Computed values

## α-Ga2O3 (R-3c)
PBE results
a-axis length: 5.066 Å
lattice constant c: 13.64 Å
D_calc: 6.159 g/cc
average distance from each atom to its closest neighbor: 1.955 Å
minimum distance from Ga to its nearest neighbors: 1.955 Å
maximum distance from Ga to its first-shell neighbors: 2.108 Å
experiment: a = 4.979, c = 13.429 Å (α (corundum type), 297 K, X-ray diffraction), density 6.4762 g/cm³ (α (corundum), 297 K, X-ray density)

## W₃Mo₂ (C2/m), -2% biaxial strain in the (010) plane
PBE results
a-axis length: 12.84 Å
unit-cell edge length b: 4.568 Å
lattice constant c: 2.697 Å
D_calc: 15.76 g/cc
average distance from each atom to its closest neighbor: 2.695 Å
minimum distance from Mo to its nearest neighbors: 2.692 Å

## HgZnTe₂ (R3m)
PBE results
a-axis length: 4.525 Å
lattice constant c: 22.24 Å
D_calc: 6.585 g/cc
average distance from each atom to its closest neighbor: 2.725 Å

## BaHgF₂Cl₂ (R3̄m)
PBEsol results
a-axis length: 5.172 Å
lattice constant c: 19.42 Å
D_calc: 4.947 g/cc
average distance from each atom to its closest neighbor: 2.396 Å